compound	functional	remark	transition-state energy relative to the adsorbed reactant [eV]	transition-state energy relative to the gas-phase reactant [eV]
BH2OH* dissociation into BH2* and OH* on Mo(321)	r2SCAN+rVV10//rev-vdW-DF2	the same calculation in rev-vdW-DF2 missed its lab check	0.31	-2.04